Sr2Ca3Bi2O2 (P-4m2, no. 115) by LDA -> electron effective mass 0.13 m₀
BaSr2CrF8 (P-1) by r²SCAN+rVV10 (remark: doubtful) -> electron effective mass 8.94 m₀
Pb3SnO6 (R-3, no. 148) by r2SCAN -> electron effective mass 2.38 m₀
PdSeO3 (palladium(II) selenite) (C2/m, no. 12), 2D form, 2 layers by optB88-vdW -> electron effective mass 1.05 m₀
Cs2Cu2SSe (Amm2, no. 38) by vdW-DF3-opt1 -> electron effective mass 0.44 m₀
SrSnS3 (R-3, no. 148) by MS0 -> electron effective mass 0.37 m₀
HfGeN2O (Cc, no. 9) by r2SCAN -> electron effective mass 0.61 m₀
Hg2AlGa3Se4 (Cm, no. 8) by PBEsol (remark: doubtful) -> electron effective mass 0.31 m₀
NaHF2 (sodium hydrogen fluoride) (Pnnm, no. 58) by r2SCAN -> electron effective mass 0.60 m₀
SnGeSeTe (R3m, no. 160) by PBEsol (remark: doubtful: the gap is so narrow that the bands may be inverted) -> electron effective mass 0.13 m₀
BeAg2SiTe2Se2 (C2) by r2SCAN -> electron effective mass 0.17 m₀
Sr2TiPtO6 (I4/m, no. 87) by r2SCAN (remark: doubtful) -> electron effective mass 0.39 m₀
Sr2ScBiO6 (P2_1/c, no. 14) by r2SCAN (remark: doubtful) -> electron effective mass 0.64 m₀
Rb2KNaCu2As2 (Pm, no. 6) by LDA -> electron effective mass 0.27 m₀
SnGeSTe (Pm, no. 6), 2D form, 1 layer by HISS -> electron effective mass 0.21 m₀
Sn2ZnO3 (Pmmn, no. 59) by rVV10 -> electron effective mass 0.42 m₀
RbKSb2S4 (C2) by PBEsol -> electron effective mass 0.50 m₀
RaMgSbH (P3m1, no. 156) by r2SCAN -> electron effective mass 0.29 m₀
Ba2SrCaP2O (Immm, no. 71) by PBEsol -> electron effective mass 0.17 m₀
NaAcPb2S4 (I4/mmm, no. 139) by HSE06 -> electron effective mass 0.18 m₀
Na5AgAs2S8 (Pm, no. 6) by PBEsol (remark: doubtful) -> electron effective mass 0.38 m₀
TlCl2Br (Cm) by r²SCAN+D3(BJ) -> electron effective mass 0.50 m₀
Al3PAs2 (P6_3mc, no. 186) by r²SCAN+D3(BJ) -> electron effective mass 0.35 m₀
CaPS3 (C2/m) by rev-vdW-DF2 -> electron effective mass 0.73 m₀